DFT results

DFT-r2SCAN predicts that an In atom (bonded to 6 O; 3.81 Å from the defect) at an O vacancy (charge +2; the missing O was bonded to 4 In; nearest metals In at 2.4 Å, In at 2.4 Å, In at 2.6 Å, In at 2.7 Å and Ga at 3.3 Å) in amorphous mixed oxide of indium, gallium and zinc in the atomic proportions 3:2:1 (remark: such values missed their lab check, which had only other elements; a learned potential made the glass; includes a lasting rearrangement of the glass) has a ¹¹⁵In quadrupolar coupling constant C_Q of -339 MHz and a quadrupolar asymmetry of 0.46. HSE06 on r2SCAN geometries gives an In atom (bonded to 5 O; 3.18 Å from the defect) at interstitial H (charge +1; as a hydroxyl; nearest metals In at 2.6 Å, In at 2.7 Å, In at 2.8 Å, In at 2.9 Å and In at 2.9 Å) in a-In2O3 (remark: such values missed their lab check, which had only other elements; a learned potential made the glass) a ¹¹⁵In quadrupolar coupling constant C_Q of -329 MHz. LAK on r2SCAN geometries gives an In atom (bonded to 5 O; 3.74 Å from the defect) at an O vacancy holding two H (charge +2; as one H on metal and a hydroxyl; the missing O was bonded to 3 In and 1 Zn; nearest metals In at 2.1 Å, In at 2.2 Å, Zn at 2.7 Å, In at 2.7 Å and Zn at 2.9 Å) in amorphous mixed oxide of indium, gallium and zinc in the atomic proportions 3:1:1 (remark: such values missed their lab check, which had only other elements; a learned potential made the glass) a ¹¹⁵In quadrupolar coupling constant C_Q of -222 MHz. DFT-r2SCAN predicts that an In atom (with a share of the trapped electrons; neighbours O at 2.13, 2.17, 2.18 and 2.25 Å; nearest metal In at 3.07 Å; 1.74 Å from the defect) at an O vacancy (charge 0; the missing O was bonded to 4 In; nearest metals In at 1.7 Å, In at 2.2 Å, In at 2.4 Å, In at 2.8 Å and In at 3.3 Å) in amorphous In-Ga mixed oxide with a molar In-to-Ga ratio of 3:1 (remark: such values missed their lab check, which had only other elements; a learned potential made the glass; it may ionize in a larger cell; the sign means little, as η is near 1) has a ¹¹⁵In quadrupolar coupling constant C_Q of 190 MHz and a quadrupolar asymmetry of 0.93. DFT-r2SCAN predicts that an In atom (bonded to 5 O; to 6 O without the defect; 2.45 Å from the defect) at an O vacancy holding one H (charge -1; as H on metal; the missing O was bonded to 1 In, 1 Ga and 2 Zn; nearest metals Zn at 1.8 Å, Zn at 1.9 Å, Ga at 2.1 Å, In at 2.4 Å and In at 3.4 Å) in amorphous mixed oxide of indium, gallium and zinc in the atomic proportions 2:3:1 (remark: such values missed their lab check, which had only other elements; a learned potential made the glass; metals trap two of the electrons, and in HSE06 such forms are almost never as stable as charge +1) has a ¹¹⁵In quadrupolar coupling constant C_Q of -346 MHz and a quadrupolar asymmetry of 0.77. LAK on r2SCAN geometries predicts that an In atom (bonded to 6 O at 2.10 to 2.41 Å) in amorphous mixed oxide of indium, gallium and zinc in the atomic proportions 10:1:1 (melt-quench model no. 5, without defects) (remark: such values missed their lab check, which had only other elements; a learned potential made the glass) has a ¹¹⁵In quadrupolar coupling constant C_Q of 226 MHz. DFT-r2SCAN gives an In atom (bonded to 5 O; to 6 O without the defect; 2.12 Å from the defect) at an O vacancy (charge 0; the missing O was bonded to 3 In and 1 Zn; nearest metals In at 1.6 Å, In at 2.1 Å, In at 2.4 Å, Zn at 2.7 Å and In at 3.7 Å) in amorphous In-Zn oxide (In:Zn = 2:1) (remark: such values missed their lab check, which had only other elements; a learned potential made the glass; it may ionize in a larger cell) a ¹¹⁵In quadrupolar coupling constant C_Q of 193 MHz and a quadrupolar asymmetry of 0.22. HSE06 on r2SCAN geometries predicts that an In atom (bonded to 4 O and 1 H; to 5 O without the defect; 2.17 Å from the defect) at interstitial H (charge -1; as H on metal; nearest metals Zn at 1.7 Å, In at 2.2 Å, In at 2.4 Å, Zn at 3.1 Å and In at 3.1 Å) in amorphous In-Zn oxide (In:Zn = 5:1) (remark: such values missed their lab check, which had only other elements; a learned potential made the glass; usually not the lowest form at this charge; includes a lasting rearrangement of the glass) has a ¹¹⁵In quadrupolar coupling constant C_Q of 201 MHz. LAK on r2SCAN geometries predicts that an In atom (bonded to 5 O; 3.62 Å from the defect) at an O vacancy holding one H (charge +1; as H on metal; the missing O was bonded to 3 Ga; nearest metals Ga at 1.8 Å, Ga at 2.0 Å, Ga at 2.5 Å, Ga at 3.4 Å and In at 3.6 Å) in amorphous In-Ga-Zn oxide (In:Ga:Zn = 1:4:1) (remark: such values missed their lab check, which had only other elements; a learned potential made the glass) has a ¹¹⁵In quadrupolar coupling constant C_Q of 264 MHz. DFT-r2SCAN gives an In atom (bonded to 5 O; 3.78 Å from the defect) at interstitial H (charge -1; as H on metal; nearest metals In at 1.8 Å, In at 2.0 Å, Ga at 3.1 Å, Ga at 3.5 Å and Ga at 3.7 Å) in amorphous In-Ga mixed oxide with a molar In-to-Ga ratio of 1:1 (remark: such values missed their lab check, which had only other elements; a learned potential made the glass; usually not the lowest form at this charge) a ¹¹⁵In quadrupolar coupling constant C_Q of -133 MHz and a quadrupolar asymmetry of 0.52. HSE06 on r2SCAN geometries gives an In atom (bonded to 6 O; 3.57 Å from the defect) at an O vacancy holding two H (charge +2; as one H on metal and a hydroxyl; the missing O was bonded to 2 In and 2 Zn; nearest metals Zn at 1.9 Å, In at 2.4 Å, Zn at 2.7 Å, In at 2.7 Å and Zn at 3.1 Å) in amorphous In-Zn mixed oxide with a molar In-to-Zn ratio of 1:2 (remark: such values missed their lab check, which had only other elements; a learned potential made the glass; the sign means little, as η is near 1) a ¹¹⁵In quadrupolar coupling constant C_Q of -169 MHz. HSE06 on r2SCAN geometries predicts that an In atom (bonded to 6 O and 1 H; to 6 O without the defect; 2.09 Å from the defect) at an O vacancy with one H 4.1 Å away (charge -1; as H on metal; the missing O was bonded to 1 In and 3 Zn; the metals nearest to the vacant site are In at 1.4 Å, Zn at 1.8 Å, Zn at 2.1 Å, Zn at 2.7 Å and Zn at 3.3 Å) in amorphous In-Zn mixed oxide with a molar In-to-Zn ratio of 1:3 (remark: such values missed their lab check, which had only other elements; a learned potential made the glass; it may ionize in a larger cell; metals trap two of the electrons, and in HSE06 such forms are almost never as stable as charge +1) has a ¹¹⁵In quadrupolar coupling constant C_Q of 117 MHz. DFT-r2SCAN predicts that an In atom (bonded to 6 O; 3.69 Å from the defect) at an O vacancy with one H 2.6 Å away (charge -1; as H on metal; the missing O was bonded to 1 In, 1 Ga and 1 Zn; the metals nearest to the vacant site are In at 1.5 Å, Ga at 1.6 Å, Ga at 2.6 Å, Ga at 3.5 Å and Ga at 3.6 Å) in a-InGaZnO4 (remark: such values missed their lab check, which had only other elements; a learned potential made the glass; the structure isn't a minimum in HSE06; metals trap two of the electrons, and in HSE06 such forms are almost never as stable as charge +1) has a ¹¹⁵In quadrupolar coupling constant C_Q of -107 MHz and a quadrupolar asymmetry of 0.35. DFT-r2SCAN gives an In atom (with a share of the trapped electrons; neighbours O at 2.13, 2.16 and 2.22 Å; nearest metal In at 3.09 Å; 1.66 Å from the defect) at an O vacancy (charge 0; the missing O was bonded to 2 In and 2 Zn; nearest metals In at 1.7 Å, In at 2.0 Å, Zn at 2.1 Å, Zn at 2.5 Å and In at 3.6 Å) in amorphous In-Zn mixed oxide with a molar In-to-Zn ratio of 1:1 (remark: such values missed their lab check, which had only other elements; a learned potential made the glass; the sign means little, as η is near 1) a ¹¹⁵In quadrupolar coupling constant C_Q of -194 MHz and a quadrupolar asymmetry of 0.89. DFT-r2SCAN predicts that an In atom (bonded to 6 O; 3.59 Å from the defect) at an O vacancy (charge +2; the missing O was bonded to 3 Ga; nearest metals Ga at 1.9 Å, Ga at 2.2 Å, Ga at 2.8 Å, Ga at 3.0 Å and Ga at 3.3 Å) in amorphous In-Ga mixed oxide with a molar In-to-Ga ratio of 1:5 (remark: such values missed their lab check, which had only other elements; a learned potential made the glass; includes a lasting rearrangement of the glass) has a ¹¹⁵In quadrupolar coupling constant C_Q of -223 MHz and a quadrupolar asymmetry of 0.35. LAK on r2SCAN geometries predicts that an In atom (with a share of the trapped electrons; neighbours O at 2.17, 2.21, 2.26, 2.32 and 2.36 Å; nearest metal In at 2.87 Å; 2.81 Å from the defect) at interstitial H (charge -1; as a hydroxyl; nearest metals Ga at 2.4 Å, In at 2.5 Å, In at 2.7 Å, In at 2.7 Å and In at 2.8 Å) in amorphous In-Ga mixed oxide with a molar In-to-Ga ratio of 2:1 (remark: such values missed their lab check, which had only other elements; a learned potential made the glass; metals trap two of the electrons, and in HSE06 such forms are almost never as stable as charge +1) has a ¹¹⁵In quadrupolar coupling constant C_Q of -206 MHz and a quadrupolar asymmetry of 0.71. LAK on r2SCAN geometries predicts that an In atom (neighbours O at 2.06, 2.11, 2.17 and 2.19 Å; H at 1.81 Å; nearest metal Zn at 3.01 Å; 1.81 Å from the defect) at an O vacancy holding one H (charge -1; as H on metal; the missing O was bonded to 3 In; nearest metals In at 1.9 Å, In at 2.2 Å, In at 2.2 Å, Zn at 3.5 Å and Zn at 3.5 Å) in amorphous In-Ga-Zn oxide (In:Ga:Zn = 3:1:2) (remark: such values missed their lab check, which had only other elements; a learned potential made the glass; it may ionize in a larger cell; metals trap two of the electrons, and in HSE06 such forms are almost never as stable as charge +1; includes a lasting rearrangement of the glass) has a ¹¹⁵In quadrupolar coupling constant C_Q of 223 MHz and a quadrupolar asymmetry of 0.75. r2SCAN with semicore states gives an In atom (bonded to 5 O at 2.03 to 2.48 Å) in amorphous mixed oxide of indium, gallium and zinc in the atomic proportions 5:1:6 (melt-quench model no. 7, without defects) (remark: such values missed their lab check, which had only other elements; a learned potential made the glass) a ¹¹⁵In quadrupolar coupling constant C_Q of 318 MHz. LAK on r2SCAN geometries predicts that an In atom (bonded to 5 O; to 6 O without the defect; 2.27 Å from the defect) at an O vacancy (charge +2; the missing O was bonded to 2 In, 1 Ga and 1 Zn; nearest metals In at 2.3 Å, Zn at 2.5 Å, Ga at 2.8 Å, In at 2.8 Å and Ga at 3.0 Å) in amorphous mixed oxide of indium, gallium and zinc in the atomic proportions 1:1:2 (remark: such values missed their lab check, which had only other elements; a learned potential made the glass) has a ¹¹⁵In quadrupolar coupling constant C_Q of 209 MHz. LAK on r2SCAN geometries gives an In atom (bonded to 5 O; 3.96 Å from the defect) at an O vacancy holding one H (charge -1; as H on metal; the missing O was bonded to 1 In, 1 Ga and 1 Zn; nearest metals Ga at 1.5 Å, In at 1.9 Å, Zn at 2.4 Å, Ga at 3.4 Å and Ga at 3.6 Å) in amorphous mixed oxide of indium, gallium and zinc in the atomic proportions 2:1:1 (remark: such values missed their lab check, which had only other elements; a learned potential made the glass; it may ionize in a larger cell; metals trap two of the electrons, and in HSE06 such forms are almost never as stable as charge +1) a ¹¹⁵In quadrupolar coupling constant C_Q of 121 MHz. DFT-r2SCAN gives an In atom (bonded to 5 O; 2.83 Å from the defect) at interstitial H (charge -1; as a hydroxyl; nearest metals Zn at 2.4 Å, Zn at 2.5 Å, Ga at 2.5 Å, In at 2.8 Å and Ga at 3.0 Å) in amorphous In-Ga-Zn oxide (In:Ga:Zn = 2:1:3) (remark: such values missed their lab check, which had only other elements; a learned potential made the glass; metals trap two of the electrons, and in HSE06 such forms are almost never as stable as charge +1; includes a lasting rearrangement of the glass) a ¹¹⁵In quadrupolar coupling constant C_Q of 329 MHz and a quadrupolar asymmetry of 0.35. r2SCAN with semicore states gives an In atom (bonded to 5 O at 2.05 to 2.28 Å) in amorphous mixed oxide of indium, gallium and zinc in the atomic proportions 1:2:1 (melt-quench model no. 7, without defects) (remark: such values missed their lab check, which had only other elements; a learned potential made the glass) a ¹¹⁵In quadrupolar coupling constant C_Q of -95 MHz.